DFT results

Ti4ZrSe10 (P-3m1), +1.5% shear strain between [1-100] and [11-20] by r2SCAN+D3(BJ) → average nearest-neighbour interatomic distance 2.571 Å, shortest Ti nearest-neighbour distance 2.551 Å, d_max from Ti to its first coordination shell 2.566 Å
monoclinic Cd₂ZnWO₆ (P2₁/c, monoclinic), +3% [001]/[010] shear strain by DFT-HSE06 → average nearest-neighbour interatomic distance 2.001 Å, shortest Cd nearest-neighbour distance 2.234 Å, d_max from Cd to its first coordination shell 2.818 Å